Calculated properties

Formula; Symmetry; Case; Method; Average distance between Fe and its 12 nearest neighbours [angstrom]
MnFeCo2Pt2Ni2; Pmmm, #47; (1,1) superlattice; DFT (PBE); 2.596